Calculated properties

Formula	Case	Method	Remark	Result
ytterbium-doped wurtzite GaN (4.17% of cation sites)	σ = 0, single SQS configuration, Ga$_{46}$Yb$_{2}$N$_{48}$	DFT-LDA	the same calculation in r2SCAN+rVV10 missed its lab check	ordinary component of the high-frequency dielectric tensor, E ⊥ c 5.75; high-frequency dielectric constant parallel to the c axis 5.91
4H-silicon carbide	P on the Si site adjacent to F on the C site, 4H polytype, charge +1, spin 1/2, on the hexagonal site of Si and the quasi-cubic site of C, about C1 symmetry, nucleus: Si with 4 C at 1.88 to 1.90 Å, 2.96 Å from the atom with the most spin	PBEsol on HSE06 geometries	the isotropic part lacks core polarization	Fermi-contact hyperfine coupling a for silicon-29 -19.1 MHz; ²⁹Si anisotropic HFCC A$_{aniso}$ (A∥ = A$_{iso}$ + 2A_aniso) -1.60 MHz
t-Hf$_{0.5}$Zr$_{0.5}$O$_{2}$ (space group P42/nmc) co-doped with 3.12% La and 3.12% Al on cation sites plus 1.56% compensating V_O per O site	σ = 0, single SQS configuration, Hf$_{15}$Zr$_{15}$LaAlO$_{63}$	DFT-LDA	the same calculation in r2SCAN+rVV10 missed its lab check; the tetragonal cell is distorted, and is tetragonal only on average; the cell is held, and may deform if free	average clamped static dielectric constant 37.0; lowest principal static κ at fixed strain 28.2; intermediate principal clamped static permittivity ε^S 35.8; maximum principal static dielectric constant, strain-clamped 47.0
SiCl$_{2}$I on Ni/Si-terminated NiSi(111)	-	rev-vdW-DF2	this method missed its lab check	E$_{form}$ using HCl, SiH$_{4}$, HI and H$_{2}$ gases as references -3.65 eV
an isolated pair of neutral Na and Ta atoms	lowest electronic state found, relative to the separate atoms	scalar-relativistic PBE0	not checked against measurements; lacks spin-orbit coupling, which matters here	interaction energy at a separation of 2.6 Å -0.477 eV
α-cristobalite SiO2(101) with 4.9 single silanols per nm²	N atom (in a molecule with no bond to the surface; bonded to 2 C; accepting an H bond from O) of intact adsorbed 1,2,4-triazole, coverage 0.61 per nm²	r2SCAN ΔSCF on r2SCAN+rVV10 geometries	its lab check passed, but had no case like this	binding energy E$_{b}$ of the nitrogen 1s level with respect to the vacuum level of the surface without adsorbates (calibrated to one measured line) 405.46 eV
product-side complex on the gas-phase pathway from RuO$_{4}$ + Si(NH$_{2}$)$_{3}$ to RuO$_{3}$ + Si(O)(NH$_{2}$)$_{3}$	doublet; second reactant: a molecular model of a K centre, which is a threefold Si with an unpaired electron; surface modeled: silicon nitride	ωB97M-V//ωB97X-D3(BJ)	not checked against measurements	enthalpy relative to the separated reactants at 298 K -420.7 kJ/mol
a-Al$_{2}$O$_{3}$ (7.2 OH/nm²)	full inhibitor layer of aniline (bound by aniline + OH* → C6H6N* + H2O), 1.11 nm² surface unit cell, packing density 4.5 molecules/nm²	ωB97M-V//r2SCAN+rVV10	r2SCAN+rVV10 missed its lab check on layers' densities and losses; one patch of a glass that a learned potential made; the full layer is unfavourable at 200 °C and 100 Pa; the slab has a lower form	mean reaction energy, ΔE$_{rxn}$, per molecule 0.22 eV; reaction energy for reinstating the most weakly bound molecule in the layer 0.22 eV